Simulation summary

* Sc4HfZr3N8 in R-3m: DFT (r2SCAN) imaginary dielectric function ε_2 (interband only) at 0.5 eV 1.1, imaginary dielectric function ε_2 (interband only) at 0.75 eV 1.7, imaginary dielectric function ε_2 (interband only) at 1 eV 2.1, imaginary dielectric function ε_2 (interband only) at 1.25 eV 1.5, imaginary dielectric function ε_2 (interband only) at 1.5 eV 0.95, imaginary dielectric function ε_2 (interband only) at 2 eV 0.43
* ZnBaP2 in I4/mmm: DFT (r2SCAN) imaginary dielectric function ε_2 (interband only) at 3 eV 4.9, imaginary dielectric function ε_2 (interband only) at 5 eV 14
* CuPt5Mn2 in I4/mmm: DFT (r2SCAN) imaginary dielectric function ε_2 (interband only) at 0.5 eV 75, imaginary dielectric function ε_2 (interband only) at 0.75 eV 44, imaginary dielectric function ε_2 (interband only) at 1 eV 29, imaginary dielectric function ε_2 (interband only) at 1.25 eV 24, imaginary dielectric function ε_2 (interband only) at 1.5 eV 25, imaginary dielectric function ε_2 (interband only) at 2 eV 28
* InZr4Mg in Cmmm: DFT (r2SCAN) imaginary dielectric function ε_2 (interband only) at 0.5 eV 69, imaginary dielectric function ε_2 (interband only) at 0.75 eV 38, imaginary dielectric function ε_2 (interband only) at 1 eV 32, imaginary dielectric function ε_2 (interband only) at 1.25 eV 32, imaginary dielectric function ε_2 (interband only) at 1.5 eV 30, imaginary dielectric function ε_2 (interband only) at 2 eV 22
* Pd6PtZn in Fm-3m: DFT (r2SCAN) imaginary dielectric function ε_2 (interband only) at 3 eV 9.6, imaginary dielectric function ε_2 (interband only) at 5 eV 5.3
* Al3Ru2Mg in P4/mmm: DFT (r2SCAN) imaginary dielectric function ε_2 (interband only) at 3 eV 17, imaginary dielectric function ε_2 (interband only) at 5 eV 7.9
* Al2PtIrLa in P4/nmm: DFT (r2SCAN) imaginary dielectric function ε_2 (interband only) at 0.5 eV 56, imaginary dielectric function ε_2 (interband only) at 0.75 eV 41, imaginary dielectric function ε_2 (interband only) at 1 eV 33, imaginary dielectric function ε_2 (interband only) at 1.25 eV 22, imaginary dielectric function ε_2 (interband only) at 1.5 eV 23, imaginary dielectric function ε_2 (interband only) at 2 eV 19
* Sn3Pt2Sr3 in C2/m: DFT (r2SCAN) imaginary dielectric function ε_2 (interband only) at 0.5 eV 50, imaginary dielectric function ε_2 (interband only) at 0.75 eV 43, imaginary dielectric function ε_2 (interband only) at 1 eV 31, imaginary dielectric function ε_2 (interband only) at 1.25 eV 25, imaginary dielectric function ε_2 (interband only) at 1.5 eV 20, imaginary dielectric function ε_2 (interband only) at 2 eV 12
* ZnPt2MgSr in I-4m2: DFT (r2SCAN) imaginary dielectric function ε_2 (interband only) at 3 eV 11, imaginary dielectric function ε_2 (interband only) at 5 eV 4.0
* GaPt2ScCa in I-4m2: DFT (r2SCAN) imaginary dielectric function ε_2 (interband only) at 0.5 eV 54, imaginary dielectric function ε_2 (interband only) at 0.75 eV 25, imaginary dielectric function ε_2 (interband only) at 1 eV 20, imaginary dielectric function ε_2 (interband only) at 1.25 eV 24, imaginary dielectric function ε_2 (interband only) at 1.5 eV 15, imaginary dielectric function ε_2 (interband only) at 2 eV 11
* Ni9CuAl2 in P4/mmm: DFT (r2SCAN) imaginary dielectric function ε_2 (interband only) at 3 eV 9.3, imaginary dielectric function ε_2 (interband only) at 5 eV 7.8
* Nb5Te in Cmmm: DFT (r2SCAN) imaginary dielectric function ε_2 (interband only) at 0.5 eV 82, imaginary dielectric function ε_2 (interband only) at 0.75 eV 58, imaginary dielectric function ε_2 (interband only) at 1 eV 51, imaginary dielectric function ε_2 (interband only) at 1.25 eV 47, imaginary dielectric function ε_2 (interband only) at 1.5 eV 41, imaginary dielectric function ε_2 (interband only) at 2 eV 27